Task: estimate the PBE+U result for orthorhombic Mg₂MnGaO₅ (space group Ima2, orthorhombic).
Answer: net magnetization 0.0 μ_B/atom

Task: estimate the PBE result for Ta2O5 (space group Pbam).
Answer: relative energy vs. the Pmmn polymorph 56.81 meV atom⁻¹

Task: estimate the PBE+U result for K2Ti3VO9 (space group C2/m).
Answer: heat of formation -3.1 eV/atom

Q: What does AM05 give for GeSnSbCl (space group Amm2)?
A: The volume is 25 A^3/atom.

Q: What does PBEsol give for a 2D sheet of VSn₂S₆?
A: The WF is 6.0 eV.

Q: What does PET-OMAD-S (machine-learned potential) give for rhombohedral VHfCN (space group R3m, rhombohedral)?
A: The compression modulus is 267 GPa.

Q: What does PBE+U give for orthorhombic LiFeTiO₄ (space group Imma, orthorhombic)?
A: The volume is 11 A^3/atom.

Task: estimate the PBEsol result for PdAuSn8 (space group C222) (+1.6% biaxial strain in the (010) plane, other dimensions held).
Answer: calculated band-gap energy 0.0 eV

Task: estimate the PET-MAD-S 1.6 (machine-learned potential) result for bronze-phase TiO₂ (under uniaxial strain of +1.5% in the [010] direction, other dimensions fixed).
Answer: strain energy Es 2.507 meV atom⁻¹ and stress along the uniaxial loading direction (positive for tension) 4.411 GPa

Task: estimate the PBE result for orthorhombic ZrTa₂TiSi₄ (space group Pmm2, orthorhombic).
Answer: D(E) averaged from about 0.2 eV below to about 0.2 eV above EF 0.534 states/eV per atom

Task: estimate the PBEsol result for tetragonal Li₂CaI₄ (space group P4̄2m, tetragonal).
Answer: calculated band-gap energy 4.0 eV

Task: estimate the PBE result for hexagonal TiAl (space group P6̄m2, hexagonal) ((112̄0) in-plane biaxial strain of +0.8%).
Answer: lowest Γ-point phonon frequency excluding acoustic modes (imaginary reported as negative) 169.4 cm-1